Computed values

| Formula | Space group | System | Functional | Remark | Result |
|---|---|---|---|---|---|
| 5-atom Zn nucleus on a Co(0001) substrate | - | non-reacted adsorption configuration | r²SCAN+rVV10 | this method missed its lab check; a larger cell may hold a lower, longer shape; the program warned about an electronic state | energy of the heaped or upright form less the flat-lying form 0.38 eV |
| clean InAs (110) | - | reaction AsH2C(CH3)3(g) → AsHC(CH3)3* + H* (dissociative adsorption; AsHC(CH3)3 goes to the In atom and H to the As atom) at two bonded surface atoms (bare In and bare As), surface supercell of 1.57 nm² | rev-vdW-DF2//r²SCAN+rVV10 | not checked against measurements | adsorption energy before reaction (negative if bound) -0.76 eV; reaction energy (from the separated reactants to the product) -0.66 eV |
| slab model of the orthorhombic Pca21 Hf$_{0.5}$Zr$_{0.5}$O$_{2}$ (001) surface (free-standing, 8 cation layers) | - | c-axis polarization, plane-by-plane Hf/Zr alternation, 1×2 surface supercell, 1 extra O²⁻ on the positive surface and as many missing from the negative surface per 53 Å² | PBEsol on r²SCAN+rVV10 geometries | not checked against measurements; rough, as the bare film leaves this phase | energy change from the bare film (per pair of charges put on the faces, negative if favorable) 2.897 eV |
| the reaction Ir(C2H4)2(Cp)* → Ir(C2H4)(Cp)* + C2H4* on Ir(211) precovered with 5.5 H per nm² | - | 1.82 nm² cell | harmonic transition-state theory on RPBE//rev-vdW-DF2 | an adsorbate's ring lies on the surface, and has nearly left its metal; may be too fast, as any rise to the separated fragments isn't counted | log10 of the forward rate constant in s⁻¹ (200 °C) 9.2; log10 of the forward rate constant in s⁻¹ (300 °C) 9.8; log10 of the forward rate constant in s⁻¹ (400 °C) 10.3 |
| bilayer of α-In2Se3-type Ga2Te3 (fourfold side up) on α-In2Se3-type Ga2Te3 (fourfold side down) in AbBcA CaBbC stacking | - | bottom-up stacking notation, uppercase anions | optB86b-vdW | not checked against measurements; rough, as the gap is nearly or fully closed; a layer's own planes slip at some shifts, so it may keep its form only by symmetry | valence band maximum relative to the vacuum above -4.460 eV; conduction band minimum relative to the vacuum above -4.610 eV |
| monoclinic HfO2 | P21/c | C on O's site next to Lu on Hf's site, charge +3, on the O site with 3 Hf at 2.04 to 2.14 Å | r2SCAN | such values missed their lab check | initial-state O 1s binding-energy shift from the perfect crystal (one atom 1.2 Å from the defect's centre) 0.74 eV; initial-state O 1s binding-energy shift from the perfect crystal (one atom 2.0 Å from the defect's centre) 0.43 eV; initial-state O 1s binding-energy shift from the perfect crystal (one atom 2.2 Å from the defect's centre) 0.28 eV; initial-state O 1s binding-energy shift from the perfect crystal (one atom 2.8 Å from the defect's centre, the lower in value of 2 sorts there) 0.39 eV; initial-state O 1s binding-energy shift from the perfect crystal (one atom 2.8 Å from the defect's centre, the higher in value of 2 sorts there) 0.78 eV; initial-state O 1s binding-energy shift from the perfect crystal (one atom 3.0 Å from the defect's centre) 0.26 eV |
| wurtzite GaN | P6$_{3}$mc | $\mathrm{Sc_{Ga}}$-$\mathrm{V_{Ga}}$, charge -1, spin 1, about Cs symmetry, nucleus: Ga with 4 N at 1.88 to 1.97 Å, 3.85 Å from the atom with the most spin | DD-PBE0 on HSE06 geometries | the isotropic part lacks core polarization | isotropic ⁶⁹Ga hyperfine coupling a -5.39 MHz; axial ⁶⁹Ga hyperfine coupling b (A∥ = a + 2b) 0.20 MHz |
| an extra Mg atom in amorphous Si4O5N2 | - | mean over cells' lowest sites | HSE06 on r²SCAN geometries | not checked against measurements; a learned potential made the glass | transition level above valence band (+2/0) 2.50 eV |
| second transition structure in the aqueous cleavage of the germanium-germanium bond of GeH(GeH$_{3}$)(OH)-GeH$_{3}$ (a cluster model of germanium) by NH$_{2}$O⁻ | - | 3 further explicit waters, etchant at 1 mol/L, associative path; at this point: Ge-Ge breaks | ωB97M-V/SMD//B3LYP-D4 | the vibrations don't confirm a saddle | Ge-Ge Wiberg bond order (bond to the leaving group) 0.08; intrinsic atomic orbital charge on the central Ge 0.99 e; intrinsic atomic orbital charge on the leaving Ge -0.41 e |
| reaction Ti(CH3CH(CH3)O)* → Ti(CH3CH(CH2)O)* + H* on Si/Ti-terminated C54-TiSi2(131) (axes a < b < c) | - | - | harmonic transition-state theory on RPBE//rev-vdW-DF2 | the barrier may be too low, as DFT didn't follow the whole path | log10 of the forward rate constant in s⁻¹ (200 °C) 6.6; log10 of the forward rate constant in s⁻¹ (300 °C) 7.6; log10 of the forward rate constant in s⁻¹ (400 °C) 8.3; log10 of the backward rate constant in s⁻¹ (300 °C, per site at unit coverages) 10.1 |
| gaseous WCl4(OiPr)2 | - | name: tetrachlorodiisopropoxotungsten | ωB97M-V without VV10//ωB97X-D3(BJ) | - | dipole moment 1.44 D |
| a shorted capacitor of polar (Pca21) ZrO2 (001) between RhAl(110) electrodes | - | 8 cation planes thick, CsCl-type RhAl strained to fit the film, abrupt single-domain model, polarization counted from cubic fluorite, polarized from bottom to top, with one O moved from the film's outermost layer into the electrode at the top interface, one per 80 Å², neutral cell | r²SCAN+rVV10 | not checked against measurements; an electrode reconstructed; the defect may be spread over several sites | number of electrons that the defect gives the bottom electrode's own atoms (Bader) -0.21; number of electrons that the defect gives the top electrode's own atoms (Bader) -0.47; Bader charge of the moved O -1.49 e; depth of the moved O past the electrode's first metal plane 1.11 Å |